formula  functional  F–C distance in the transition state, breaking bond [Å]  imaginary frequency of the transition state (magnitude, rigid slab) [1/cm]  q_Bader(ads) at the TS [e]  ZPE(TS) − ZPE(reactant state) [eV]
the reaction CF3* → CF2* + F* on Ir(211)  rev-vdW-DF2  1.75  268  -0.44  -0.03